Q: What does DFT (r2SCAN) give for Au1 Ni1 Pd1 Ti1 (100) in I-4m2 (9.6 Å thin film)?
A: The surface energy is 2.1 J/m2.

Task: estimate the MACE-MPA-0 (machine-learned potential) result for the (11-20) surface of Pt3Ni5 in R3m (5.3 Å film).
Answer: surface energy 2.1 J/m2

Q: What does AM05 give for Co1 Ni1 Te4 (010) in C2/m (5.7 Å thin film) (remark: doubtful: it includes the strain energy of another functional's geometry)?
A: The surface energy is 0.8 J/m2.

Task: estimate the DFT-PBEsol result for Ni2 V1 Zn1 (110) in P4/mmm (3.6 Å thin film).
Answer: surface energy 2.4 J/m2

Q: What does r2SCAN+SOC give for Al1 Pd2 Pt1 (101) in I4/mcm (6.7 Å thin film) (remark: doubtful: it includes the strain energy of another functional's geometry)?
A: The surface energy is 1.6 J/m2.

Task: estimate the hybrid DFT (HSE06) result for Ni5 Ru4 V4 (101) in I4/m (10.4 Å thin film) (remark: doubtful: it includes the strain energy of another functional's geometry).
Answer: surface energy 2.7 J/m2

Task: estimate the DFT (LDA) result for Al1 Au2 (001) in Pnma (17.7 Å thin film) (remark: doubtful: it includes the strain energy of another functional's geometry).
Answer: surface energy 1.5 J/m2

Q: What does MACE-MPA-0 (machine-learned potential) give for the (110) surface of MnRhNiGa in F-43m (4.2 Å film)?
A: The surface energy is 1.4 J/m2.

Q: What does r2SCAN+SOC give for the (101) surface of WRh3Al2 in P4/mmm (11.0 Å film) (remark: doubtful: it includes the strain energy of another functional's geometry)?
A: The surface energy is 2.6 J/m2.

Task: estimate the DFT-PBEsol result for the (110) surface of Fe2CoPtNi2 in P4mm (3.6 Å film).
Answer: surface energy 2.5 J/m2

Q: What does r2SCAN+rVV10 give for Au1 Fe1 La3 (010) in C2/m (5.7 Å thin film) (remark: doubtful: it includes the strain energy of another functional's geometry)?
A: The surface energy is 1.0 J/m2.

Q: What does MEAM (force field) give for Ni4 Pt3 (11-20) in R3m (6.6 Å thin film)?
A: The surface energy is 1.9 J/m2.

Q: What does optB88-vdW give for Ge3 Ti4 W1 (101) in I4/mcm (11.3 Å thin film) (remark: doubtful: it includes the strain energy of another functional's geometry)?
A: The surface energy is 2.0 J/m2.

Task: estimate the DFT (r2SCAN) result for Co1 Mg4 (001) in C2/c (15.6 Å thin film) (remark: doubtful: it includes the strain energy of another functional's geometry).
Answer: surface energy 1.0 J/m2

Task: estimate the PBEsol+SOC result for Mn1 Nb1 Ru1 Ti1 (110) in F-43m (4.3 Å thin film) (remark: doubtful: it includes the strain energy of another functional's geometry).
Answer: surface energy 2.8 J/m2

Task: estimate the MACE-MPA-0 (machine-learned potential) result for O1 Sc3 (10-10) in R-3c (4.8 Å thin film).
Answer: surface energy 1.3 J/m2

Task: estimate the PET-MAD-S 1.6 (machine-learned potential) result for Ir1 Mg1 P1 (010) in P2<sub>1</sub>/c (5.2 Å thin film).
Answer: surface energy 1.5 J/m2

Task: estimate the DFT-PBEsol result for ordered Mg<sub>0.8</sub>Zn<sub>0.2</sub>Se (100) in I-4m2 (8.3 Å thin film).
Answer: surface energy 0.5 J/m2

Task: estimate the DFT (r2SCAN) result for Cd1 Pb2 Se1 Te2 (110) in C2/m (12.5 Å thin film).
Answer: surface energy 0.2 J/m2

Q: What does BEEF-vdW give for Cu2 Sn4 Sr3 (001) in C2/m (9.1 Å thin film) (remark: doubtful: it includes the strain energy of another functional's geometry)?
A: The surface energy is 0.6 J/m2.

Q: What does DFT (r2SCAN) give for the (100) surface of TlSbO4 in Cmmm (6.9 Å film)?
A: The surface energy is 1.7 J/m2.

Task: estimate the EAM (force field) result for Au1 Pt1 (101) in P4/nmm (10.6 Å thin film).
Answer: surface energy 1.0 J/m2

Q: What does MEAM (force field) give for Co2 Mn1 (001) in Cmcm (7.8 Å thin film)?
A: The surface energy is 1.7 J/m2.

Task: estimate the DFT-PBEsol result for Al3 Fe2 (001) in I4/mmm (14.2 Å thin film).
Answer: surface energy 1.3 J/m2